First-principles data

NbGaGe [P3$_{2}$12]
functional: r2SCAN+rVV10
net magnetic moment μ: 0.00 μB per atom

Zr4As3 [I-43d], (321) surface
functional: r²SCAN
specific surface energy: 1.51 J m-2